Crystal	System	Functional	Result
gaseous Ni(NH2)⁺	triplet, cation of: amidonickel	ωB97X-D3(BJ)	R_Ni–N 1.785 Å
gaseous Ni(Me-amd)2	Me-amd: N,N'-dimethylacetamidinato	PBE0-D3(BJ)	Ni-N bond length (central atom to ligand) 1.902 Å; q$_{IAO}$ of the central Ni 0.88 e; atoms-in-molecules (AIM) charge of the central Ni atom 0.95 e